First-principles data

We ran transition-state theory on HSE06-D3(BJ)//r2SCAN+rVV10 on the reaction Si-H* + SiCl4 → Si-SiCl3* + HCl on H/Si(110) (1 H on each first-layer Si) (lateral cell area 1.25 nm², under 10 Pa of gas) (remark: r2SCAN+rVV10 missed its lab check on sticking probabilities; with estimated vibrations) and found that its log10 of the rate constant from the adsorbed state in s⁻¹ at 250 °C is -14.3.
When the reaction O-H* + Mo(NtBu)2(NMe2)2 → O-Mo(NtBu)2(NMe2)* + HNMe2 (Mo(NtBu)2(NMe2)2 = bis(tert-butylimido)bis(dimethylamido)molybdenum) at a full inhibitor layer of butylphosphonic acid (bound by BuPO3H2 + OH* → PC4H10O3* + H2O; 3.4 per nm²) on a-SiO2 with an OH site density of 4.1 sites/nm² (lateral cell area 1.45 nm², under 10 Pa of gas) is calculated with transition-state theory on ωB97M-V//r2SCAN+rVV10 (remark: not checked against measurements; from a constrained structure, not a true saddle; one patch of a glass that a learned potential made; the slab has a lower form; with estimated vibrations), the log10 of the rate constant from the adsorbed state in s⁻¹ at 250 °C is -35.4.
When the reaction Mo(NtBu)2(NMe2)2 → Mo(NtBu)(NMe2)2* + NtBu* (Mo(NtBu)2(NMe2)2 = bis(tert-butylimido)bis(dimethylamido)molybdenum) at a full inhibitor layer of trimethoxy(propyl)silane (bound by Si(nPr)(OMe)3 → SiC5H13O2* + CH2O* + ½ H2; 2.0 per nm²) on bare W(110) (1.48 nm² cell, gas at 10 Pa) is calculated with transition-state theory on optB88-vdW//r2SCAN+rVV10 (remark: not checked against measurements; from a constrained structure, not a true saddle; its electronic state is in doubt; with estimated vibrations), the log10 of the rate constant from the adsorbed state in s⁻¹ at 250 °C is -70.6.
We ran transition-state theory on HSE06-D3(BJ)//r2SCAN+rVV10 on the reaction O-H* + Si(nBu)(OH)3 → O-Si(nBu)(OH)2* + H2O (Si(nBu)(OH)3 = butyltrihydroxysilane) on a-Al2O3 with an OH site density of 7.2 sites/nm² (lateral cell area 1.11 nm², under 10 Pa of gas) (remark: r2SCAN+rVV10 missed its lab check on sticking probabilities; a lower path may exist; one patch of a glass that a learned potential made; the saddle covers only part of the step; the slab has a lower form; with estimated vibrations) and found that its log10 of the rate constant from the adsorbed state in s⁻¹ at 250 °C is 1.1.
We ran transition-state theory on rev-vdW-DF2//r2SCAN+rVV10 on the reaction HfCp(NMe2)3 → C11H22HfN3* + H* (by C-H scission; HfCp(NMe2)3 = (cyclopentadienyl)tris(dimethylamido)hafnium) at a full inhibitor layer of butanoic acid (bound by nPrCOOH → C4H7O2* + ½ H2; 6.3 per nm²) on clean (0001) surface of ruthenium (lateral cell area 1.57 nm², under 10 Pa of gas) (remark: not checked against measurements; a surface atom is drawn up, over an unknown barrier; from a constrained structure, not a true saddle; with estimated vibrations) and found that its log10 of the rate constant from the adsorbed state in s⁻¹ at 250 °C is -68.9.
When the reaction RuO4 → RuO4* (in which the surface's Si-N bond parts) at a full inhibitor layer of 2,2,6,6-tetramethyl-3,5-heptanedione (enol) (bound by Hthd + NH2* → C11H19O2* + NH3; 1.7 per nm²) on amorphous Si3N4 with 4.3×10¹⁴ cm⁻² NH2 and 4.3×10¹⁴ cm⁻² NH (lateral cell area 1.16 nm², under 10 Pa of gas) is calculated with transition-state theory on HSE06-D3(BJ)//r2SCAN+rVV10 (remark: not checked against measurements; a structure isn't fully relaxed; from a constrained structure, not a true saddle; its edge-sharing tetrahedra may be unusually reactive; its electronic state is in doubt; one patch of a glass that a learned potential made; other bonds change too; the slab has a lower form; with estimated vibrations), the log10 of the rate constant from the adsorbed state in s⁻¹ at 250 °C is -12.1.
When the reaction O-H* + Hf(MeCp)2Me(OMe) → O-Hf(MeCp)2Me* + MeOH (Hf(MeCp)2Me(OMe) = methoxo(methyl)bis(methylcyclopentadienyl)hafnium) at a full inhibitor layer of trimethoxy(propyl)silane (bound by Si(nPr)(OMe)3 + H* → SiC5H13O2* + CH4O; 2.5 per nm²) on amorphous HfO2 with 6.7 OH per nm² (1.19 nm² cell, gas at 10 Pa) is calculated with transition-state theory on optB88-vdW//r2SCAN+rVV10 (remark: not checked against measurements; a structure isn't fully relaxed; from a constrained structure, not a true saddle; one patch of a glass that a learned potential made; with estimated vibrations), the log10 of the rate constant from the adsorbed state in s⁻¹ at 250 °C is -36.0.
When the reaction AcOH → OAc* + H* (by O-H scission; AcOH = acetic acid) on a-TiO2 with an OH site density of 4.1 sites/nm² (lateral cell area 1.46 nm², under 10 Pa of gas) is calculated with transition-state theory on optB88-vdW//r2SCAN+rVV10 (remark: r2SCAN+rVV10 missed its lab check on sticking probabilities; one patch of a glass that a learned potential made; with estimated vibrations), the log10 of the rate constant from the adsorbed state in s⁻¹ at 250 °C is 10.7.
We ran transition-state theory on optB88-vdW//r2SCAN+rVV10 on the reaction [C4H10N]* + HfCp(NMe2)3 → NMe2* + [C4H10N]Hf(C5H5)(NMe2)2 (HfCp(NMe2)3 = (cyclopentadienyl)tris(dimethylamido)hafnium) at a full inhibitor layer of butylamine (bound by BuNH2 → C4H10N* + ½ H2; 6.1 per nm²), less one molecule per cell, on clean (111) surface of copper (lateral cell area 1.48 nm², under 10 Pa of gas) (remark: not checked against measurements; a higher saddle may lie on the way; an inhibitor lifts off the surface, over an unknown barrier; from a constrained structure, not a true saddle; includes a rearrangement of the surface; the top may be a constrained point on the way into the layer; with estimated vibrations) and found that its log10 of the rate constant from the adsorbed state in s⁻¹ at 250 °C is -11.3.
We ran transition-state theory on optB88-vdW//r2SCAN+rVV10 on the reaction MoO2Cl2 → MoO2Cl2* (between the inhibitors) at a full inhibitor layer of ethanethiol (bound by EtSH → C2H5S* + ½ H2; 5.9 per nm²), less one molecule per cell, on clean (110) surface of molybdenum (lateral cell area 1.54 nm², under 10 Pa of gas) (remark: not checked against measurements; from a constrained structure, not a true saddle; the adsorbed precursor is ionized, so this holds only at about one per cell; the top may be a constrained point on the way into the layer; with estimated vibrations) and found that its log10 of the rate constant from the adsorbed state in s⁻¹ at 400 °C is 12.2.